DFT results

Task: estimate the r2SCAN+rVV10 result for a surface N atom (bonded to 2 Si, and to Ga of the adsorbate; 0.3 Å below the adsorbate-free surface's top heavy atom; one of 3 alike) beside reacted GaEt3 (split into C2H5Ga (on N) and 2 × C2H5 (on Si)) on bare β-Si3N4(0001) (coverage 0.67 per nm²) (remark: the surface is metastable, as it has a lower form; other products may be lower).
Answer: length of the shortest nitrogen–silicon bond 1.71 Å, longest N–Si bond length 1.74 Å and N–Ga bond length to the adsorbate 2.01 Å